Simulation summary

A freestanding 0.21-nm-thick (110)-oriented thin film of AlIr in Pm3̄m, #221 (thickness of 1 atomic plane) was studied in PBEsol on rescaled r2SCAN geometries (remark: this method missed its lab check on elements' work functions), where its electron work function equals 5.51 eV. Within r2SCAN+rVV10, P42/nmc tetragonal HfO₂, Ca on 3.12% of cation sites, compensating O vacancies on 1.56% of O sites (epitaxially strained to the (001) plane of the polar phase at 0% biaxial strain, in its own lowest-energy orientation, single Hf₃₁CaO₆₃ SQS) (remark: not checked against measurements) is found to have an average high-frequency dielectric constant ε_∞ of 4.68. The reaction Si-C + NH3 → Si-NH2 + H-C of one molecule with one Si-C bond in hydrogenated amorphous silicon carbonitride (SiCN:H) with 21% H (modelled as Si46N32C26H28) (at one 1.91 Å bond picked as typical, with the attacked Si bonded to 2 N and 2 C, and the leaving C to 4 Si at angles of 98°, 118° and 137° to the bond) was studied in PBE0-D3(BJ) on r2SCAN+rVV10 geometries (remark: barely checked against measurements; the glass is a bond-switching model; this glass's gap and easiest reactions may be those of defects; probably about 0.2 eV too low, to judge by coupled cluster on molecules), where its E_TS (vs. free gas + empty glass) equals 2.21 eV and its activation energy relative to the molecule's lowest-energy state next to the bond equals 2.75 eV. Within HSE06-D3(BJ)//r2SCAN+rVV10, the etch step (*NH)(*O)2SiF + H2O(g) → (*O)2SiF(OH) + *NH2 (H2O breaking the Si-N back bond; NH in place of one of the site's O neighbours) on hydroxylated α-cristobalite SiO₂(101) with 4.9 single silanols per nm² (simulation cell with a 1.63 nm² cross-section parallel to the surface) (remark: not checked against measurements) is found to have a binding energy of the reactant on the surface before reaction (negative if bound) of -0.60 eV and a reaction energy relative to the separated reactants, at the most favorable site found of 0.00 eV. A C_O-Lu_Hf pair in baddeleyite-type hafnium oxide (C1-symmetric defect at the 3-fold O site, q = 0) was studied in RPBE at r2SCAN's lattice, where its C–O bond length at the defect equals 1.479 Å. Within scalar-relativistic CCSD(T), the Pd–Te pair (neutral atoms, isolated) (lowest state found, E(AB) − E(A) − E(B)) (remark: not checked against measurements) is found to have a pair potential V(r) at r = 1.6 Å of 15.93 eV, a pair potential V(r) at r = 1.8 Å of 4.271 eV, a pair potential V(r) at r = 2 Å of -0.425 eV and a pair potential V(r) at r = 2.2 Å of -2.057 eV. Within r²SCAN, a Va_N center in gallium nitride (GaN) (μ_tot(q = +3) = 0 μB, μ_tot(q = +2) = 1 μB) (remark: one charge is never the lowest (negative U); one charge would lose its carrier to a band) is found to have a mass-weighted displacement ΔQ between charge states +3 and +2 of 3.77 amu^½ Å and a largest shift in atomic position between the relaxed +3 and +2 charge states of 0.22 Å. Within r2SCAN+rVV10, the reaction AsH3(g) → AsH2* + H* (dissociative adsorption) at two bonded surface atoms (bare Si and bare Si) on Si(110) surface with its remaining dangling bonds terminated by H (cell cross-section 1.25 nm² parallel to the surface) is found to have a transition-state interatomic distance of the As–Si bond made in the reaction of 2.39 Å, a transition-state interatomic distance of the H–Si bond made in the reaction of 2.12 Å, a TS bond length of the As–H bond that is cleaved of 1.66 Å and a lower-bound estimate of the transition structure's imaginary frequency of 823 cm^-1. Within HSE06 on r2SCAN geometries, a Ga atom (neighbours O at 1.82, 1.84, 1.84 and 1.85 Å; nearest metal Ga at 2.80 Å; 4.08 Å from the defect) at an O vacancy (charge +1; the missing O was bonded to 3 Ga and 1 Zn; nearest metals Ga at 1.6 Å, Zn at 2.2 Å, Ga at 2.5 Å, Ga at 2.5 Å and Ga at 3.2 Å) in non-crystalline Ga-Zn oxide of metal composition Ga:Zn = 5:1 (remark: not checked against measurements; a learned potential made the glass; this method's Ga and In couplings were 30 to 70% too small in two measured radicals; the isotropic part lacks core polarization; this form is never the stable one in HSE06) is found to have an isotropic component of the ⁶⁹Ga hyperfine coupling tensor of 136 MHz, a smallest-magnitude principal value of the ⁶⁹Ga hyperfine tensor of 131 MHz, a ⁶⁹Ga hyperfine coupling A_yy (intermediate-magnitude principal value) of 131 MHz and a largest-magnitude principal component of the gallium-69 hyperfine interaction of 144 MHz. Within RPBE on rescaled rev-vdW-DF2 geometries, a substitutional nickel impurity on a host site 4.0 Å below the stepped (321) face of molybdenum (remark: the same calculation in rev-vdW-DF2 missed its lab check on pure metals) is found to have an E_f(Ni_Mo) referenced to solid Mo and FM bulk Ni of 0.80 eV. Within TASK on r2SCAN geometries, 3C-SiC (F-43m) with Sb on 1.56% of the C sites (7.6×10²⁰ cm⁻³) (periodic array of neutral dopants, at the undoped r2SCAN lattice, no spin-orbit coupling) (remark: not checked against measurements) is found to have a Fermi level relative to the conduction band minimum in the rigid-band model of the undoped host with the same number of electrons of 0.450 eV and a rigid-band density of states at the Fermi level of the undoped host at the same electron concentration of 2.7e+21 per eV per cm³. Within binary-encounter-Bethe (BEB) theory on Hartree-Fock orbitals with an ωB97M-V threshold, gaseous SiMe(NH2) (name: amido(methyl)silicon) (remark: not checked against measurements) is found to have a ⟨σ_ion v⟩ for Maxwellian electrons at kT_e = 2 eV of 5.5e-16 m³/s, a ⟨σ_ion v⟩ for Maxwellian electrons at kT_e = 3 eV of 3.3e-15 m³/s, a ⟨σ_ion v⟩ for Maxwellian electrons at kT_e = 5 eV of 1.7e-14 m³/s and a ⟨σ_ion v⟩ for Maxwellian electrons at kT_e = 10 eV of 7.4e-14 m³/s. the second transition state in the aqueous cleavage of the Si-N bond of Si(NH2)2-NH in the ring Si(NH2)2NH(SiH2NH) (a cluster model of silicon nitride) by water (helped by H3PO4) (3 further explicit waters, etchant at 1 mol/L, associative path; at this point: 2 H transfers) was studied in B3LYP-D4/C-PCM, where its silicon–nitrogen separation along the bond to the leaving group equals 1.900 Å and its imaginary-mode frequency ν_i (magnitude) equals 897 cm^-1. the removal of one chlorine atom from an isolated CoCl₂(NH₃) molecule to leave CoCl(NH₃) was studied in PBE0-D3(BJ)//ωB97X-D3(BJ) (remark: not checked against measurements), where its BDE(0 K) equals 3.70 eV. Within ωB97M-V//ωB97X-D3(BJ), the gas-phase dissociative ionization e⁻ + CH2NMe2 → MeN=CH2⁺ + CH3 + 2 e⁻ (parent molecule: dimethylaminomethyl radical) (remark: not checked against measurements) is found to have a 0 K thermochemical limit for the reaction of 9.86 eV. Within r²SCAN, a N₂ molecule at an interstitial site in amorphous InGaZnO with an In:Ga:Zn ratio of 2:1:1 (at a site beside a void where it rests at charge 0 as an N2 molecule, with N bonded to In at 2.53 Å, and N bonded to Zn at 2.36 Å, In at 2.61 Å, Fermi level at the conduction band minimum, against N2 gas) (remark: a learned potential made the glass; not checked against measurements; without dispersion; one site in one model) is found to have a formation energy of the defect in the 0 charge state of 1.18 eV. Within transition-state theory on r2SCAN+rVV10, bis(ethylbenzene)molybdenum adsorbed on a full inhibitor layer of ethanol (bound by EtOH + OH* → C2H5O* + H2O; 5.4 per nm²), less one molecule per cell, on amorphous Al₂O₃ with 7.2×10¹⁴ OH/cm² (1.11 nm² slab cell, gas phase at 10 Pa) (remark: not checked against measurements; crowded by its periodic images; one patch of a glass that a learned potential made; the slab has a lower form; with estimated vibrations) is found to have a log10 θ_eq of the intact molecule at 250 °C, neglecting reactions of -6.2. An O atom (bonded to 4 In; 3.11 Å from the defect) at an O vacancy holding one H (charge +1; as H on metal; the missing O was bonded to 4 In; nearest metals In at 2.1 Å, In at 2.2 Å, In at 2.3 Å, In at 2.6 Å and In at 3.5 Å) in amorphous 10:1:1 indium-gallium-zinc oxide was studied in r²SCAN (remark: not checked against measurements; a learned potential made the glass; without the cell's charged background, about 0.2 eV higher per unit of positive charge; with the core hole its sign may differ), where its initial-state O 1s core-level binding energy shift relative to the O average in the defect-free film equals 0.27 eV and its O 1s binding energy shift without final-state effects, relative to the same atom in the absence of the defect equals 0.11 eV. The initial uptake of (2,4-dimethylpentadienyl)(ethylcyclopentadienyl)ruthenium after the inhibitor acetylacetone (enol) (100 Pa; a full layer wherever it stays) on bare TiN(100) versus amorphous SiO2 with 4.1 OH per nm² (precursor at 10 Pa) was studied in transition-state theory on rev-vdW-DF2//r2SCAN+rVV10 (no better than guessing on published processes) (remark: this method missed its lab check on sticking probabilities; first steps on ideal surfaces, not a film's selectivity; one patch of a glass that a learned potential made; the slab has a lower form; this approach missed its lab check on selectivity; uptake on SiO2 is rough; uptake on TiN(100) is rough), where its log10 of the uptake rate on TiN(100) over that on SiO₂ at 250 °C equals -47.6 and its log10 of the uptake rate on TiN(100) over that on SiO₂ at 350 °C equals -41.0. Mo(CO)6 adsorbed on a full inhibitor layer of butylamine (bound by BuNH2 → C4H11N*; 1.7 per nm²), less one molecule per cell, on amorphous Si3N4 with 4.3 NH2 and 4.3 NH per nm² (1.16 nm² cell) was studied in transition-state theory on r2SCAN+rVV10 (remark: not checked against measurements; one patch of a glass that a learned potential made; the slab has a lower form; with estimated vibrations), where its Arrhenius parameter E_a of molecular desorption at 250 °C equals 0.48 eV, its log10 of the prefactor of molecular desorption in s⁻¹ at 250 °C equals 16.4, its log10 of the molecular desorption rate constant in s⁻¹ at 150 °C equals 10.7, its log10 of the molecular desorption rate constant in s⁻¹ at 250 °C equals 11.8 and its log10 of the molecular desorption rate constant in s⁻¹ at 350 °C equals 12.5. Within LAK on r2SCAN geometries, an O atom (bonded to 1 In, 1 Ga and 2 Zn; 2.44 Å from the defect) at an O vacancy holding two H (charge 0; as two H on metals; the missing O was bonded to 2 In, 1 Ga and 1 Zn; nearest metals Ga at 1.7 Å, Zn at 2.1 Å, In at 2.5 Å, In at 2.8 Å and Ga at 2.9 Å) in InGaZnO₄ (amorphous, low density, 5.53 g/cm³) (remark: such values missed their lab check; a learned potential made the glass) is found to have an oxygen-17 quadrupolar coupling C_Q of -3.09 MHz. the elementary step Ta(CH₃OH)(NH)(ad) → Ta(NH)(ad) + CH₃OH(ad) on ε-TaN(101̄1) terminated by N atoms was studied in rev-vdW-DF2 (remark: this method puts whole depositions too far uphill), where its surface reaction energy ΔE, each adsorbate in its own cell equals -0.15 eV. a stack of WS2, MoS2 and WS2 (bottom to top) in AbA CaC AbA stacking (sites lettered from the bottom, anions in capitals, strained to a common lattice) was studied in optB86b-vdW (remark: not checked against measurements), where its vacuum-aligned VBM (upper-side vacuum) equals -5.504 eV and its vacuum-aligned CBM (top-side vacuum reference) equals -4.404 eV. Within HSE06//r2SCAN+rVV10, the reaction S(surface) + 1/2 Cl2(g) → Cl(surface) + 1/2 S2(g) on Cl-doped monolayer MoS₂, Cl substituting for S at 8.6 nm⁻² (simulation cell with a 1.40 nm² cross-section parallel to the surface) (remark: not checked against measurements; a rebuilt layer, which a real surface needn't reach) is found to have a mean energy change of the reaction on going from zero to this coverage of 1.21 eV. Within RPBE, the coincidence interface of RhAl(110) with O-terminated α-quartz SiO2(0001) (10:6 coincidence cell, rotation angle 0°, SiO₂ strained by 0.9% and -1.1%) (remark: not checked against measurements; an idealized interface; a lower structure may exist; the partner has distorted; the bare oxygen-rich face may have a lower form) is found to have a work of cleavage in RhAl, interfacial layer retained at the interface of 3.27 J/m^2. A Zn atom (neighbours O at 1.90, 1.93, 1.96 and 2.07 Å; nearest metal Zn at 3.05 Å; 3.33 Å from the defect) at interstitial H (charge 0; as H on metal; nearest metals Zn at 1.8 Å, Zn at 1.8 Å, Ga at 3.1 Å, In at 3.1 Å and Zn at 3.2 Å) in amorphous In-Ga-Zn oxide (In:Ga:Zn = 1:1:4) was studied in HSE06 on r2SCAN geometries (remark: a learned potential made the glass; the structure isn't a minimum in HSE06; the isotropic part lacks core polarization; this form is never the stable one in HSE06), where its ⁶⁷Zn Fermi contact coupling constant equals -4.3 MHz, its principal ⁶⁷Zn hyperfine coupling constant of smallest magnitude equals -3.8 MHz, its ⁶⁷Zn hyperfine coupling A_yy (intermediate-magnitude principal value) equals -4.3 MHz and its ⁶⁷Zn hyperfine tensor eigenvalue of greatest magnitude equals -4.7 MHz. substitutional W on one Si site 2.7 Å below the Si-terminated IrSi(011) surface (axes chosen so that b < a < c) was studied in RPBE on rescaled rev-vdW-DF2 geometries (remark: the same calculation in rev-vdW-DF2 missed its lab check on pure metals; a whole plane shifted sideways, so it may depend on the slab's size), where its reaction energy ΔE for host + W(s) → W-substituted host + Si(s) equals 1.86 eV. Within ωB97X-D3(BJ), SiH₂I₂ + N₂H₄ → SiHI₂NHNH₂ + H₂ (gas-phase protonolysis) is found to have a ΔS_rxn at 298 K and 1 bar of -35.6 J/(mol K) and a ΔZPVE from reactants to products of -20.6 kJ mol⁻¹. Dissolved Mo in Ru in P63/mmc was studied in PBEsol on r2SCAN geometries (remark: the same calculation in r2SCAN missed its lab check on differences between solutes), where its equilibrium vacancy-mechanism diffusion activation energy Q, measured from its lowest-energy site equals 5.43 eV. Within harmonic transition-state theory on rev-vdW-DF2, scission of surface-bound CH₂NC into surface-bound CH₂ and CN on the Ni/Si termination of NiSi(111) (remark: this method missed its lab check on barriers; the surface itself rearranges) is found to have a log10 of the rate constant of the forward reaction in s⁻¹ at 200 °C of -1.5, a log10 of the rate constant of the forward reaction in s⁻¹ at 300 °C of 1.2, a log10 of the rate constant of the forward reaction in s⁻¹ at 400 °C of 3.1 and a log10 of the reverse reaction rate per site in s⁻¹ at unit coverages and 300 °C of -2.0. Ge on P's site in zinc-blende InP in F-43m (charge -1) was studied in PBEsol (partly with r2SCAN force constants) + T-matrix (remark: not checked against measurements; the defect's scattering is probably a little low; a weak resonance can come from the cell's size), where its phonon frequency at the scattering resonance equals 1.5 THz. An I atom (bonded to Hf, and to 2 Ru of the surface; one of 2 alike) of intact adsorbed HfI4 on clean RuAl(110) (adsorbate coverage of 1.00 per nm²) was studied in r2SCAN+rVV10 (remark: partly dissociated, with a bond stretched by over 18%), where its I–Hf bond length equals 2.96 Å, its shortest I–Ru_surf bond distance equals 2.86 Å, its length of the longest bond from iodine to surface ruthenium equals 2.92 Å and its height h above the top non-H atom of the adsorbate-free slab equals 2.6 Å.